Simulation summary

A Zn atom (neighbours O at 1.90, 1.91, 1.98 and 2.06 Å; nearest metal Ga at 2.87 Å; 2.47 Å from the defect) at an O vacancy (charge +2; the missing O was bonded to 1 In and 3 Zn; nearest metals Zn at 2.0 Å, Zn at 2.0 Å, In at 2.4 Å, Zn at 2.5 Å and Zn at 2.9 Å) in amorphous In-Ga-Zn-O (In:Ga:Zn = 1:3:6) was studied in HSE06 on r2SCAN geometries (remark: such values missed their lab check; a learned potential made the glass), where its electric quadrupole interaction constant C_Q(⁶⁷Zn) equals 24.3 MHz and its quadrupolar asymmetry equals 0.30.
Within HSE06 ΔSCF on r2SCAN+rVV10 geometries, an N atom (in C2H6NZr; bonded to 2 C and Zr) of the adsorbed product of the step O-H* + (O)2Zr(NMe2)2* → (O)3Zr(NMe2)* + HNMe2 (earlier: Zr(NMe2)4 binds at O-H and loses NMe2 as HNMe2, then the grafted group loses NMe2 as HNMe2 to another O-H) on hydroxylated m-ZrO$_{2}$($\bar{1}$11) slab with 4.5 bridge-bonded OH per nm² of surface (surface coverage 0.75 nm⁻²) (remark: not checked against measurements; the product may have lower forms) is found to have a nitrogen 1s binding energy minus that of nitrogen bonded to 2 carbon atoms and one zirconium atom in gaseous Zr(NMe2)4 of -0.86 eV.
A Sb atom occupying a Ru lattice site (SbRu) in ruthenium monoaluminide (RuAl) (Pm$\bar{3}$m) was studied in r2SCAN meta-GGA (remark: not checked against measurements; may not be converged with the cell's size), where its solution energy of Sb relative to bulk Sb and bulk Ru equals 1.48 eV.
Hf(CH$_{2}$)(CH$_{3}$)* → Hf(CH$_{3}$)* + CH$_{2}$* on Hf/N-terminated HfN(100) was studied in RPBE//rev-vdW-DF2, where its activation barrier relative to the adsorbed reactant equals 1.64 eV.